Simulation summary

Calculations on the reaction TiBr4* + Al* → TiBr3* + AlBr* on Al-terminated γ-TiAl(110) with harmonic transition-state theory on RPBE//rev-vdW-DF2 (remark: may include the slab's own magnetism) yield a log10 of the backward rate constant in s⁻¹ (300 °C, per site at unit coverages) of 3.7.
Calculations on the reaction IrCp(CO)2* + O* → Ir(cyclo[CCHCHCHCH])(CO)2* + OH* on Ir(211) with harmonic transition-state theory on r2SCAN+rVV10//rev-vdW-DF2 (remark: the same calculation in rev-vdW-DF2 missed its lab check on barriers) yield a log10 of the backward rate constant in s⁻¹ (300 °C, per site at unit coverages) of -10.8.
Calculations on the reaction Cu(CH3)* → Cu* + CH3* on Al-terminated θ-CuAl2(001) with harmonic transition-state theory on rev-vdW-DF2 (remark: this method missed its lab check on barriers; the surface itself rearranges; the saddle has no imaginary mode on a rigid slab) yield a log10 of the backward rate constant in s⁻¹ (300 °C, per site at unit coverages) of 8.2.
With harmonic transition-state theory on optB88-vdW//rev-vdW-DF2, we obtain for the reaction SiH4* + F* → SiH3* + HF* on Si-terminated C54-TiSi2(111) (remark: the same calculation in rev-vdW-DF2 missed its lab check on barriers; the barrier may be far too high, as the path may not begin at the reactant's lowest pose) a log10 of the backward rate constant in s⁻¹ (300 °C, per site at unit coverages) of 6.5.
With harmonic transition-state theory on rev-vdW-DF2, we obtain for the surface reaction CH3CH2OH(ads) + F(ads) → CH3CH2O(ads) + HF(ads) on Mo(110) (remark: this method missed its lab check on barriers) a log10 of the backward rate constant in s⁻¹ (300 °C, per site at unit coverages) of 9.1.
With harmonic transition-state theory on rev-vdW-DF2, we obtain for the reaction H2* → 2 H* on Ru(0001) precovered with 0.6 cymene per nm² (1.59 nm² cell, cymene: p-cymene) (remark: this method missed its lab check on clean surfaces' barriers) a log10 of the backward rate constant in s⁻¹ (300 °C, per site at unit coverages) of 7.9 and a log10 of the reaction probability per collision from the gas (300 °C, if the layer doesn't block it) of 0.0.
With harmonic transition-state theory on optB88-vdW//rev-vdW-DF2, we obtain for the reaction OH* → H* + O* on Rh(111) precovered with 9.9 O per nm² (1.01 nm² cell) (remark: the same calculation in rev-vdW-DF2 missed its lab check on clean surfaces' barriers; the layer rearranges into a higher form than its reference, and a lower one may exist; the search may have missed a lower arrangement of the layer; the products may have a lower form, or attract) a log10 of the backward rate constant in s⁻¹ (300 °C, per site at unit coverages) of 8.5.
Calculations on the reaction WO2Cl2* + AlH3* → AlH3Cl* + WO2Cl* on W(110) with harmonic transition-state theory on r2SCAN+rVV10//rev-vdW-DF2 (remark: the same calculation in rev-vdW-DF2 missed its lab check on barriers) yield a log10 of the backward rate constant in s⁻¹ (300 °C, per site at unit coverages) of -4.5.
With harmonic transition-state theory on rev-vdW-DF2, we obtain for Cl* + NH3* → HCl* + NH2* on Al-terminated Al3Ti(110) (remark: this method missed its lab check on barriers) a log10 of the backward rate constant in s⁻¹ (300 °C, per site at unit coverages) of 8.1.
Calculations on the reaction SiI2N(CH3)2* → N(CH3)2* + SiI2* on Si-terminated tetragonal MoSi2(112) with harmonic transition-state theory on optB88-vdW//rev-vdW-DF2 (remark: the same calculation in rev-vdW-DF2 missed its lab check on barriers; a pose with a barely broken bond is lower) yield a log10 of the backward rate constant in s⁻¹ (300 °C, per site at unit coverages) of 10.1.
Calculations on the reaction NbH2Cp2* → NbH2(Cp)* + (Cp)* on Si-terminated NbSi2(10-12) with harmonic transition-state theory on optB88-vdW//rev-vdW-DF2 (remark: the same calculation in rev-vdW-DF2 missed its lab check on barriers; the surface itself rearranges; a much lower path may exist; the saddle is mainly another motion than the bond's breaking) yield a log10 of the backward rate constant in s⁻¹ (300 °C, per site at unit coverages) of -11.4.
Calculations on the surface reaction CH3CH2C(O)CHCHCHCH(ads) + O(ads) → CH3CHC(O)CHCHCHCH(ads) + OH(ads) on Ni(111) with harmonic transition-state theory on rev-vdW-DF2 (remark: this method missed its lab check on barriers; close to its periodic image, so may depend on the cell's size; the barrier may be too low, as DFT didn't follow the whole path) yield a log10 of the backward rate constant in s⁻¹ (300 °C, per site at unit coverages) of 7.0.
Calculations on CCN* dissociation to C2* + N* on the CoAl(110) surface exposing both Al and Co with harmonic transition-state theory on r2SCAN+rVV10//rev-vdW-DF2 (remark: the same calculation in rev-vdW-DF2 missed its lab check on barriers; the program warned about an electronic state; the slab's lower magnetic state isn't used) yield a log10 of the backward rate constant in s⁻¹ (300 °C, per site at unit coverages) of -4.0.
With harmonic transition-state theory on rev-vdW-DF2, we obtain for the reaction C2* → 2 C* on Si-terminated TaSi2(10-12) (remark: this method missed its lab check on barriers; the surface itself rearranges; the saddle has no imaginary mode on a rigid slab) a log10 of the backward rate constant in s⁻¹ (300 °C, per site at unit coverages) of 6.0.
With harmonic transition-state theory on RPBE//rev-vdW-DF2, we obtain for the reaction H2O* + I* → HI* + OH* on Al-terminated Al3Ta(110) a log10 of the backward rate constant in s⁻¹ (300 °C, per site at unit coverages) of 11.2.
Calculations on BBB* dissociation to B2* + B* on the NiSi(111) surface exposing both Ni and Si with harmonic transition-state theory on r2SCAN+rVV10//rev-vdW-DF2 (remark: the same calculation in rev-vdW-DF2 missed its lab check on barriers; the saddle has no imaginary mode on a rigid slab; the barrier may be too low, as DFT didn't follow the whole path) yield a log10 of the backward rate constant in s⁻¹ (300 °C, per site at unit coverages) of 3.2.
Calculations on H atom transfer from adsorbed WO(OH) to the Si-terminated (112) surface of tetragonal WSi2, leaving WO2* with harmonic transition-state theory on r2SCAN+rVV10//rev-vdW-DF2 (remark: the same calculation in rev-vdW-DF2 missed its lab check on barriers; the surface itself rearranges) yield a log10 of the backward rate constant in s⁻¹ (300 °C, per site at unit coverages) of -1.6.
With harmonic transition-state theory on r2SCAN+rVV10//rev-vdW-DF2, we obtain for the reaction Mo(NH2)Br* → Mo(HBr)(NH)* on Mo/N-terminated β-Mo2N(001) (remark: the same calculation in rev-vdW-DF2 missed its lab check on barriers; only an estimate, as no saddle converged) a log10 of the backward rate constant in s⁻¹ (300 °C) of 12.3.
With harmonic transition-state theory on optB88-vdW//rev-vdW-DF2, we obtain for loss of one B atom from adsorbed BBB to the surface, forming B2* and B*, on Si-terminated CoSi2(111) (remark: the same calculation in rev-vdW-DF2 missed its lab check on barriers; the saddle has no imaginary mode on a rigid slab; the surface itself rearranges; a lower path, on which other bonds change too, may exist) a log10 of the backward rate constant in s⁻¹ (300 °C, per site at unit coverages) of 4.6.
Calculations on decomposition of adsorbed CHC to adsorbed CH and adsorbed atomic carbon on Co/Si-terminated CoSi(100) with harmonic transition-state theory on optB88-vdW//rev-vdW-DF2 (remark: the same calculation in rev-vdW-DF2 missed its lab check on barriers; the surface itself rearranges) yield a log10 of the backward rate constant in s⁻¹ (300 °C, per site at unit coverages) of 4.8.
Calculations on SiICH2CHCH2* → CH2CHCH2* + SiI* on Si-terminated IrSi(011) (b < a < c) with harmonic transition-state theory on rev-vdW-DF2 (remark: this method missed its lab check on barriers; an adsorbate has partly split) yield a log10 of the backward rate constant in s⁻¹ (300 °C, per site at unit coverages) of 6.7.
Calculations on the reaction SiH3I(a) → SiH3(a) + I(a) on RhSi(011) in the MnP structure with Si termination (axes b < a < c) with harmonic transition-state theory on RPBE//rev-vdW-DF2 (remark: no saddle was found on the path) yield a log10 of the backward rate constant in s⁻¹ (300 °C, per site at unit coverages) of 4.9 and a log10 of the reaction probability per collision from the gas (300 °C) of -4.6.